iron cobalt antimonide FeCo3Sb12 (R-3)
functional: DFT (r2SCAN)
mean atomic volume: 23.4 Å^3/atom